First-principles data

Crystal	Space group	System	Method	Remark	Result
YGaF$_6$	Fm-3m, no. 225	+2% biaxial strain parallel to (001), zero out-of-plane strain	DD-r2SCANH	-	calculated band gap 12.83 eV
Lu$_3$Se$_2$SF$_3$	R32, no. 155	-	r2SCAN	-	formation energy -3.08 eV per atom
chalcopyrite AgAlSe$_2$	-	uniaxial [001] strain of +2%	PBEsol	without LO-TO splitting	highest zone-center phonon frequency 353 cm⁻¹
PtRhCu$_6$	P4/mmm, no. 123	-	MACE-MPA-0 (machine-learned potential)	-	lowest optical phonon at the zone centre (negative if imaginary) 92.46 cm⁻¹